{"formula": "Rb₂SnClI₅", "sg": "I4mm", "xc": "AM05", "cell volume per atom [Å³ per atom]": 43.8}
{"formula": "Bi₂Sb₄Se₂Te₇", "sg": "C2/m", "case": "two-dimensional crystal, N = 2 layers", "xc": "PET-OMat-S+D3(BJ) (machine-learned potential)", "cleaving energy [J m⁻²]": 0.40}